Calculated properties

NiHfGe2(100) (Pmn21, orthorhombic), film 3.9 angstroms in thickness
functional: r2SCAN
average nearest-neighbor distance: 2.400 Å
slab thickness between the outermost nuclei: 2.761 Å
smallest interatomic separation: 2.334 Å

MnCa5Se6 (C2/m, monoclinic), neutral Se self-interstitial (Se_i), 36-atom simulation cell
functional: LDA
net spin magnetization integrated over the cell: 15 μ_B
maximum site-projected spin moment: 4.726 μ_B

AlCuNiCo(110) (F-43m, cubic), film 7.9 angstroms in thickness
functional: PBEsol
electronic density of states near the Fermi level (within about 0.2 eV): 0.998 states/eV per atom
spin polarization P close to the Fermi level: -41.91 %
maximum site-projected spin moment: 1.084 μ_B

CrRb2H5 (P4/mmm, tetragonal), neutral vacancy on the Rb sublattice (VRb), 32-site supercell, all Δμ = 0 relative to the elemental phases
functional: PET-OMat-S (machine-learned potential)
remark: not the ground state
energy of formation: 2.12 eV

AlGa3P2Sb2(11-20) (R3m, rhombohedral), film 4.1 angstroms in thickness
functional: BEEF-vdW
ionization potential: 5.52 eV

Ni2Zr6Si5Ge (P1, triclinic), near configuration
functional: r2SCAN
remark: doubtful: the reference from which the result counts may be unsound
pair binding energy (negative = bound): -0.030 eV

ZnN6 (C2, monoclinic), Ge-on-N substitution (GeN) (site 6 of 8), substituted fraction x = 1/48
functional: N12
net spin magnetization integrated over the cell: 1.001 μ_B
maximum site-projected spin moment: 0.332 μ_B

MgAl2O4 spinel (Fd-3m), Sr substituting for Mg, 1 in 8
functional: HSE06
calculated largest energy gap near the Fermi level: 6.660 eV
calculated ε(lowest unoccupied) − ε(highest occupied): 6.660 eV

TiRuGe (Pnma), neutral Ge-on-Ti antisite, 24-atom cell, from the pure elements
functional: SOGGA
remark: doubtful: it includes the strain energy of another functional's geometry
energy of formation: 2.23 eV

Fe2MnSi (Fm-3m, cubic), Mo-on-Mn substitution (MoMn), substituted fraction x = 1/8
functional: PBEsol
ΔE_sub: 0.46 eV

Pt2PdSi4 (R-3m), neutral N interstitial, 28-atom cell
functional: SOGGA
electronic density of states near the Fermi level (within about 0.4 eV): 0.329 states/eV per atom

CdAg2SiSSe3(010) (Cm, monoclinic), film 4.1 angstroms in thickness
functional: HSE06
ionization potential: 6.04 eV